First-principles data

[r²SCAN+rVV10] a bilayer of α-In2Se3-type Al2Se3 (fourfold side up) on α-In2Se3-type Al2Se3 (fourfold side down) sliding from AbBcA BcAaB to AbBcA CaBbC stacking, sites lettered from the bottom, anions in capitals (remark: not checked against measurements; a change to the β form may be easier than sliding): sliding barrier (out of AbBcA BcAaB stacking) = 16.76 meV per unit cell, sliding barrier per area (out of AbBcA BcAaB stacking) = 1.378 meV/Å², sliding barrier (out of AbBcA CaBbC stacking) = 10.70 meV per unit cell